Relaxed structures from a DFT study of B on Ga's site at the Ga core of the 30° Shockley partial in GaSb (F-43m)

They can include metastable forms and reference structures, such as a clean host or a free molecule. Learned potentials proposed many of the starting structures, and made any amorphous part.

The defect in the dipole's cell (BGa287Sb288), relaxed in r2SCAN:
576
Lattice="23.1983 -21.2788 1.0439 21.9976 21.2788 -0.9209 0 0 17.3492" pbc="T T T"
Sb 13.516 10.185 -0.391
Ga 16.037 11.073 -0.257
Ga 31.08 11.055 -0.31
Sb 18.605 6.642 -0.198
Sb 26.131 6.623 -0.165
Ga 21.117 7.514 -0.163
Ga 28.626 7.502 -0.223
Sb 21.086 10.17 -0.176
Sb 28.594 10.153 -0.226
Ga 23.593 11.047 -0.17
Sb 16.058 13.743 -0.234
Ga 26.092 14.586 -0.162
Sb 23.711 3.084 -0.079
Ga 18.674 3.987 -0.126
Ga 26.204 3.971 -0.108
Sb 23.591 13.704 -0.131
Ga 18.586 14.606 -0.149
Sb 26.116 17.242 -0.082
Sb 18.644 17.265 -0.061
Ga 21.167 18.158 -0.029
Ga 16.465 0.45 0.059
Ga 23.836 0.432 0.052
Sb 14.02 -0.483 0.15
Ga 14.039 -3.147 0.305
Ga 29.084 -3.081 0.254
Sb 34.241 -3.857 0.42
Ga 11.612 -6.832 0.503
Ga 34.213 -6.548 0.525
Sb 11.629 -4.217 0.511
Sb 9.082 -7.591 0.644
Ga 6.607 -3.137 0.776
Ga 36.781 -3.028 0.935
Sb 6.642 -0.458 0.937
Ga 4.204 0.477 1.05
Sb 44.551 -0.451 1.172
Ga 42.063 0.45 1.229
Sb 4.562 3.119 1.308
Sb 36.935 -0.39 1.429
Ga 7.119 3.988 1.376
Sb 7.178 6.651 1.478
Ga 37.311 4.056 1.629
Sb 37.354 6.693 1.661
Ga 9.715 7.503 1.689
Ga 12.254 11.105 1.749
Sb 12.36 3.044 1.831
Sb 34.833 3.202 1.822
Ga 32.382 7.517 1.775
Sb 32.354 10.166 1.815
Ga 14.867 3.978 1.948
Sb 14.811 6.639 1.861
Sb 29.896 6.626 1.929
Sb 17.306 10.19 1.929
Sb 10.364 -0.677 2.007
Ga 29.96 3.972 1.996
Sb 22.376 6.626 2.015
Ga 17.327 7.528 1.953
Ga 24.878 7.504 2.006
Sb 24.843 10.157 1.995
Ga 27.343 11.034 1.952
Ga 19.824 11.06 1.988
Sb 19.833 13.719 2.026
Sb 27.332 13.685 1.987
Ga 22.345 14.6 2.046
Sb 32.532 -0.433 2.113
Ga 27.665 0.435 2.145
Sb 19.945 3.094 2.067
Sb 27.474 3.086 2.057
Ga 22.448 3.972 2.077
Sb 22.391 17.258 2.135
Ga 24.899 18.152 2.113
Sb 25.162 -0.451 2.199
Ga 20.104 0.444 2.244
Sb 17.616 -0.45 2.289
Ga 12.735 0.436 2.263
Sb 20.249 -18.167 2.384
Ga 22.756 -17.268 2.35
Sb 22.828 -14.612 2.43
Ga 25.34 -13.725 2.441
Ga 22.836 -6.638 2.438
Sb 22.78 -3.983 2.367
Ga 17.757 -3.104 2.395
Ga 25.285 -3.103 2.368
Ga 17.848 -13.709 2.498
Sb 17.855 -11.06 2.522
Sb 25.369 -11.066 2.472
Ga 20.353 -10.175 2.473
Ga 27.884 -10.185 2.518
Sb 20.334 -7.522 2.455
Sb 27.881 -7.525 2.49
Ga 15.316 -6.667 2.536
Sb 15.276 -4.011 2.482
Sb 30.361 -3.975 2.469
Ga 32.871 -3.048 2.52
Ga 30.396 -6.634 2.571
Ga 10.337 -3.267 2.617
Sb 32.941 -11.094 2.681
Ga 12.853 -10.234 2.659
Sb 12.838 -7.589 2.693
Sb 35.476 -7.492 2.733
Ga 34.816 0.697 2.679
Ga 7.829 -6.723 2.83
Sb 7.841 -4.079 2.89
Ga 38.008 -6.647 2.981
Ga 8.104 0.449 2.996
Sb 38.063 -3.988 3.077
Ga 40.609 -3.124 3.171
Sb 3.023 -0.458 3.218
Ga 0.542 0.455 3.283
Sb 40.88 -0.471 3.41
Ga 38.419 0.398 3.526
Sb 8.429 3.065 3.531
Sb 38.535 3.088 3.741
Ga 10.997 3.884 3.922
Sb 10.993 6.576 3.891
Ga 36.116 7.556 3.85
Sb 13.515 10.185 3.947
Ga 33.629 4.162 3.985
Sb 33.596 6.767 3.979
Ga 13.513 7.505 4.003
Ga 31.107 11.025 4.016
Sb 18.597 6.638 4.139
Ga 28.645 7.51 4.107
Sb 28.604 10.16 4.107
Ga 16.037 11.069 4.09
Sb 16.054 13.735 4.125
Sb 16.152 3.091 4.16
Sb 31.212 3.087 4.153
Ga 18.666 3.98 4.213
Ga 26.216 3.966 4.225
Sb 26.149 6.621 4.168
Ga 21.11 7.513 4.174
Sb 21.084 10.17 4.158
Ga 23.593 11.051 4.166
Sb 23.599 13.709 4.202
Ga 18.579 14.602 4.202
Ga 26.105 14.594 4.172
Sb 26.15 17.254 4.25
Ga 31.282 0.408 4.298
Sb 23.723 3.087 4.253
Sb 18.631 17.259 4.303
Ga 21.15 18.153 4.323
Sb 28.815 -0.458 4.387
Sb 21.414 -0.447 4.394
Ga 16.297 0.445 4.427
Ga 23.907 0.436 4.368
Sb 23.987 -18.162 4.513
Ga 26.512 -17.264 4.528
Ga 21.518 -3.1 4.526
Sb 13.795 -0.479 4.544
Ga 19.016 -17.271 4.577
Sb 19.083 -14.614 4.648
Sb 26.59 -14.607 4.614
Ga 21.582 -13.724 4.609
Sb 21.6 -11.067 4.639
Ga 24.106 -10.183 4.637
Sb 24.091 -7.526 4.617
Ga 19.081 -6.644 4.626
Ga 26.602 -6.65 4.643
Sb 19.025 -3.99 4.56
Sb 26.55 -3.995 4.563
Ga 14.012 -3.129 4.645
Ga 29.057 -3.102 4.602
Ga 29.116 -13.726 4.68
Sb 29.155 -11.061 4.701
Ga 16.608 -10.183 4.702
Sb 16.587 -7.534 4.691
Sb 14.123 -11.09 4.797
Ga 31.681 -10.178 4.823
Sb 31.698 -7.5 4.766
Ga 11.55 -6.661 4.847
Sb 34.246 -3.877 4.762
Ga 34.218 -6.562 4.865
Sb 11.525 -3.989 4.861
Sb 9.08 -7.599 4.976
Ga 6.664 -3.149 5.106
Sb 6.9 -0.481 5.212
Ga 34.901 0.693 5.184
Ga 36.812 -3.077 5.251
Ga 4.395 0.45 5.338
Sb 44.49 -0.457 5.564
Sb 4.588 3.108 5.633
Sb 37.178 -0.463 5.714
Ga 42.01 0.45 5.653
Ga 7.132 3.978 5.694
Sb 7.188 6.643 5.803
Ga 37.343 4.057 5.929
Sb 37.366 6.694 5.997
Ga 9.72 7.5 6.021
Sb 34.875 3.19 6.08
Ga 12.253 11.103 6.088
Sb 12.32 3.025 6.187
Sb 14.798 6.621 6.203
Ga 32.366 7.551 6.193
Sb 32.349 10.191 6.191
Ga 14.847 3.953 6.292
Ga 29.946 3.98 6.301
Sb 22.38 6.626 6.347
Sb 29.886 6.634 6.276
Ga 17.319 7.514 6.294
Ga 24.882 7.501 6.334
Sb 17.304 10.177 6.27
Sb 24.843 10.155 6.327
Ga 27.343 11.029 6.287
Ga 19.824 11.05 6.325
Sb 27.327 13.679 6.327
Sb 32.748 -0.382 6.407
Sb 19.951 3.095 6.399
Sb 27.465 3.085 6.406
Ga 22.453 3.972 6.41
Sb 19.84 13.709 6.363
Ga 22.352 14.596 6.38
Ga 24.912 18.155 6.439
Ga 20.136 0.445 6.535
Sb 22.404 17.254 6.465
Sb 17.653 -0.454 6.558
Sb 25.118 -0.456 6.581
Ga 27.601 0.433 6.559
Sb 20.238 -18.164 6.734
Ga 22.748 -17.266 6.697
Sb 22.773 -3.987 6.711
Ga 17.762 -3.107 6.718
Ga 25.275 -3.108 6.712
Sb 22.824 -14.61 6.772
Ga 17.856 -13.705 6.831
Ga 25.335 -13.718 6.782
Sb 25.368 -11.06 6.81
Ga 20.354 -10.175 6.814
Sb 20.33 -7.522 6.8
Sb 27.887 -7.517 6.827
Ga 22.831 -6.641 6.781
Sb 15.281 -4.013 6.802
Sb 30.378 -3.959 6.804
Ga 32.892 -3.018 6.85
Ga 12.568 0.419 6.763
Sb 17.857 -11.057 6.863
Ga 27.886 -10.179 6.858
Ga 15.324 -6.667 6.862
Ga 30.406 -6.623 6.904
Sb 32.942 -11.098 7.018
Ga 12.853 -10.229 6.965
Sb 12.842 -7.588 6.96
Sb 35.469 -7.495 7.079
Ga 10.307 -3.265 7.14
Ga 7.825 -6.74 7.169
Ga 37.996 -6.639 7.338
Sb 7.819 -4.097 7.259
Sb 38.032 -3.975 7.452
Ga 40.575 -3.109 7.525
Sb 3.088 -0.453 7.487
Ga 7.931 0.474 7.499
Ga 0.609 0.455 7.576
Sb 10.287 -0.671 7.749
Sb 40.728 -0.446 7.817
Sb 8.39 3.087 7.887
Ga 38.23 0.485 7.998
Sb 38.499 3.143 8.102
Sb 10.983 6.582 8.234
Ga 36.112 7.561 8.185
Ga 10.974 3.895 8.271
Ga 33.659 3.965 8.328
Sb 33.64 6.632 8.319
Ga 13.508 7.504 8.34
Sb 13.516 10.182 8.283
Ga 28.626 7.504 8.449
Sb 28.594 10.154 8.446
Ga 16.039 11.066 8.429
Ga 31.082 11.05 8.366
Sb 16.172 3.088 8.495
Sb 31.179 3.12 8.487
Ga 18.675 3.986 8.547
Sb 18.606 6.641 8.476
Sb 26.132 6.622 8.508
Ga 21.118 7.513 8.51
Sb 21.087 10.168 8.497
Ga 23.594 11.046 8.502
Sb 16.062 13.734 8.463
Sb 23.592 13.702 8.541
Ga 18.588 14.602 8.533
Ga 26.094 14.585 8.51
Ga 31.452 0.484 8.574
Sb 23.711 3.084 8.594
Ga 26.203 3.97 8.565
Sb 26.118 17.241 8.591
Sb 18.647 17.26 8.625
Sb 21.35 -0.449 8.747
Sb 28.951 -0.445 8.702
Ga 16.466 0.45 8.731
Ga 23.842 0.432 8.727
Ga 21.171 18.155 8.653
Sb 24.006 -18.162 8.842
Sb 14.021 -0.484 8.823
Ga 19.009 -17.269 8.926
Ga 26.527 -17.266 8.853
Sb 26.598 -14.609 8.943
Sb 19.008 -3.988 8.901
Sb 26.559 -3.984 8.899
Ga 21.503 -3.101 8.867
Ga 29.07 -3.097 8.936
Sb 19.077 -14.611 8.989
Ga 21.579 -13.724 8.951
Ga 29.124 -13.736 9.011
Sb 21.603 -11.066 8.978
Sb 29.157 -11.069 9.036
Ga 16.596 -10.187 9.041
Ga 24.109 -10.18 8.977
Sb 16.57 -7.535 9.032
Sb 24.099 -7.523 8.955
Ga 19.065 -6.643 8.967
Ga 26.61 -6.641 8.979
Ga 14.039 -3.147 8.979
Sb 14.098 -11.069 9.135
Sb 31.691 -7.502 9.104
Sb 34.229 -3.869 9.105
Ga 31.68 -10.18 9.159
Ga 11.612 -6.832 9.177
Ga 34.206 -6.555 9.205
Sb 11.629 -4.218 9.184
Sb 9.083 -7.595 9.317
Ga 6.608 -3.139 9.447
Ga 36.769 -2.996 9.617
Sb 6.644 -0.459 9.61
Ga 4.207 0.477 9.725
Sb 44.563 -0.457 9.87
Ga 42.078 0.442 9.946
Sb 4.564 3.119 9.983
Sb 36.825 -0.354 10.136
Ga 7.12 3.987 10.051
Sb 7.178 6.65 10.154
Ga 37.306 4.055 10.314
Sb 37.352 6.692 10.338
Ga 9.715 7.502 10.365
Ga 12.257 11.1 10.423
Sb 12.36 3.044 10.505
Sb 34.843 3.154 10.546
Sb 14.812 6.637 10.535
Ga 32.373 7.537 10.483
Sb 32.349 10.181 10.507
Ga 14.867 3.977 10.622
Sb 29.888 6.639 10.609
Ga 17.329 7.522 10.629
Sb 17.31 10.182 10.608
Ga 27.343 11.035 10.625
Sb 10.365 -0.677 10.677
Sb 19.944 3.093 10.74
Sb 27.461 3.087 10.737
Ga 29.938 3.989 10.67
Sb 22.375 6.625 10.688
Ga 24.877 7.504 10.679
Sb 24.843 10.157 10.668
Ga 19.827 11.056 10.663
Sb 19.839 13.714 10.703
Sb 27.332 13.685 10.66
Ga 22.35 14.596 10.722
Sb 32.561 -0.42 10.848
Ga 27.647 0.436 10.848
Ga 22.447 3.972 10.75
Sb 22.398 17.253 10.811
Ga 24.905 18.149 10.788
Sb 25.15 -0.452 10.888
Ga 12.735 0.435 10.936
Ga 20.103 0.444 10.916
Ga 22.764 -17.268 11.026
Sb 22.777 -3.985 11.045
Ga 25.281 -3.104 11.049
Sb 17.614 -0.45 10.963
Sb 20.262 -18.171 11.06
Sb 22.83 -14.612 11.107
Ga 25.341 -13.726 11.117
Sb 25.368 -11.067 11.148
Ga 20.353 -10.176 11.149
Sb 20.333 -7.523 11.131
Ga 22.835 -6.639 11.115
Sb 30.353 -3.979 11.146
Ga 17.757 -3.104 11.07
Ga 17.847 -13.711 11.173
Sb 17.854 -11.061 11.198
Ga 27.883 -10.186 11.193
Sb 27.878 -7.527 11.166
Ga 15.316 -6.665 11.212
Ga 30.392 -6.638 11.244
Sb 15.275 -4.01 11.158
Ga 32.858 -3.048 11.198
Ga 12.852 -10.228 11.339
Ga 10.337 -3.267 11.29
Sb 32.941 -11.095 11.358
Sb 12.837 -7.585 11.37
Sb 35.478 -7.5 11.405
Ga 7.829 -6.723 11.503
Sb 7.842 -4.078 11.563
Ga 38 -6.624 11.665
Ga 8.107 0.449 11.669
Ga 34.763 0.728 11.724
Sb 38.043 -3.955 11.765
Ga 40.599 -3.123 11.848
Sb 3.038 -0.46 11.897
Ga 0.562 0.454 11.966
Sb 40.827 -0.469 12.106
Ga 38.351 0.404 12.202
Sb 8.431 3.065 12.205
Sb 38.561 3.088 12.403
Ga 36.113 7.555 12.525
Ga 10.998 3.884 12.597
Sb 10.995 6.576 12.567
Sb 13.516 10.184 12.622
Ga 33.627 4.146 12.663
Sb 33.6 6.753 12.674
Ga 13.515 7.503 12.677
Ga 31.099 11.041 12.698
Sb 16.152 3.091 12.835
Sb 31.195 3.108 12.82
Sb 18.598 6.634 12.815
Sb 26.142 6.624 12.844
Ga 21.111 7.511 12.849
Ga 28.636 7.517 12.785
Sb 21.087 10.168 12.834
Sb 28.6 10.166 12.784
Ga 23.595 11.049 12.841
Ga 16.037 11.07 12.764
Sb 16.056 13.74 12.795
Ga 26.108 14.592 12.847
Sb 23.715 3.087 12.93
Ga 18.667 3.977 12.889
Ga 26.206 3.97 12.903
Sb 23.603 13.707 12.877
Ga 18.582 14.602 12.875
Sb 26.154 17.252 12.925
Ga 23.891 0.436 13.047
Ga 31.281 0.437 12.978
Sb 18.634 17.259 12.972
Ga 21.154 18.152 12.994
Sb 28.823 -0.451 13.082
Sb 21.402 -0.449 13.071
Ga 16.296 0.445 13.101
Sb 23.994 -18.162 13.19
Ga 19.037 -17.267 13.247
Ga 26.517 -17.263 13.204
Sb 19.022 -3.993 13.236
Sb 26.555 -3.989 13.242
Ga 21.514 -3.102 13.203
Sb 13.793 -0.478 13.218
Sb 19.085 -14.613 13.321
Sb 26.593 -14.605 13.29
Ga 21.584 -13.721 13.285
Sb 21.602 -11.065 13.315
Ga 24.108 -10.179 13.313
Sb 24.095 -7.523 13.294
Ga 19.078 -6.646 13.302
Ga 26.606 -6.644 13.321
Ga 14.011 -3.128 13.321
Ga 29.063 -3.094 13.282
Ga 29.117 -13.725 13.356
Sb 29.156 -11.06 13.376
Ga 16.606 -10.186 13.378
Sb 16.585 -7.536 13.367
Sb 31.696 -7.5 13.438
Sb 34.238 -3.901 13.418
Sb 14.12 -11.091 13.474
Ga 31.68 -10.178 13.499
Ga 11.549 -6.656 13.524
Ga 34.217 -6.581 13.535
Sb 11.524 -3.985 13.537
Sb 9.076 -7.587 13.654
Ga 6.667 -3.149 13.78
Ga 36.751 -2.99 13.91
Sb 6.91 -0.481 13.887
B 34.885 0.739 13.934
Ga 4.408 0.45 14.015
Sb 44.49 -0.458 14.233
Sb 36.889 -0.31 14.339
Ga 42.01 0.452 14.315
Sb 4.592 3.108 14.309
Ga 7.135 3.979 14.369
Sb 7.191 6.645 14.478
Ga 37.323 3.997 14.577
Sb 34.885 2.967 14.654
Sb 37.339 6.647 14.664
Ga 9.723 7.502 14.696
Ga 12.257 11.104 14.762
Sb 32.956 -0.263 14.95
Sb 12.321 3.026 14.863
Sb 14.799 6.621 14.878
Sb 29.881 6.64 14.95
Ga 32.361 7.561 14.867
Sb 17.306 10.175 14.941
Sb 32.345 10.198 14.865
Ga 14.847 3.954 14.968
Ga 29.937 3.988 14.976
Sb 22.378 6.626 15.024
Ga 17.32 7.512 14.967
Ga 24.879 7.503 15.012
Sb 24.842 10.156 15.005
Ga 19.826 11.05 15
Ga 27.341 11.03 14.966
Sb 19.842 13.708 15.035
Sb 27.326 13.68 15.005
Sb 19.95 3.094 15.076
Sb 27.458 3.087 15.079
Ga 22.45 3.973 15.088
Ga 22.353 14.595 15.054
Sb 22.406 17.253 15.138
Ga 24.914 18.155 15.113
Sb 17.648 -0.454 15.233
Ga 20.129 0.444 15.212
Ga 27.584 0.434 15.236
Sb 25.105 -0.457 15.255
Sb 20.247 -18.163 15.407
Ga 22.755 -17.262 15.371
Sb 22.829 -14.604 15.446
Sb 22.77 -3.99 15.387
Ga 17.759 -3.108 15.394
Ga 25.273 -3.108 15.389
Ga 12.568 0.42 15.439
Ga 17.834 -13.734 15.503
Ga 25.341 -13.709 15.457
Sb 17.846 -11.078 15.536
Sb 25.379 -11.049 15.485
Ga 20.345 -10.186 15.489
Ga 27.898 -10.16 15.533
Sb 20.325 -7.531 15.475
Sb 27.91 -7.492 15.502
Ga 15.322 -6.668 15.537
Ga 22.827 -6.645 15.456
Sb 15.279 -4.014 15.477
Sb 30.427 -3.9 15.475
Ga 32.96 -2.932 15.495
Ga 12.851 -10.228 15.64
Sb 12.841 -7.588 15.635
Ga 30.435 -6.581 15.577
Sb 32.944 -11.095 15.693
Sb 35.473 -7.494 15.75
Ga 7.822 -6.733 15.848
Ga 10.307 -3.263 15.817
Sb 7.818 -4.092 15.937
Ga 37.992 -6.608 15.989
Sb 38.024 -3.932 16.085
Ga 40.575 -3.1 16.184
Sb 3.093 -0.453 16.158
Ga 0.615 0.456 16.241
Ga 7.933 0.475 16.177
Sb 10.288 -0.67 16.429
Sb 40.681 -0.435 16.444
Ga 38.172 0.502 16.584
Sb 8.391 3.088 16.562
Sb 38.498 3.147 16.766
Ga 10.975 3.896 16.947
Ga 33.686 3.903 16.908
Sb 10.984 6.583 16.908
Ga 36.109 7.547 16.851
Sb 33.65 6.587 16.95
Ga 13.509 7.506 17.016
Sb 31.189 3.117 17.142
Ga 31.515 0.485 17.154
Sb 16.171 3.088 17.171
Sb 28.987 -0.433 17.336
Sb 21.345 -0.45 17.422
Sb 24.007 -18.161 17.518
Ga 26.529 -17.264 17.528
Ga 21.5 -3.102 17.541
Ga 19.009 -17.266 17.593
Sb 26.6 -14.606 17.617
Ga 21.577 -13.722 17.622
Ga 24.111 -10.176 17.65
Sb 24.104 -7.519 17.628
Ga 19.062 -6.646 17.64
Sb 19.006 -3.99 17.575
Sb 26.572 -3.977 17.57
Sb 19.074 -14.611 17.661
Ga 29.126 -13.732 17.684
Sb 21.604 -11.065 17.651
Sb 29.161 -11.063 17.71
Ga 16.593 -10.194 17.713
Sb 16.568 -7.54 17.705
Ga 26.617 -6.635 17.652
Sb 14.097 -11.081 17.805
Ga 31.683 -10.173 17.831
Sb 31.698 -7.491 17.778
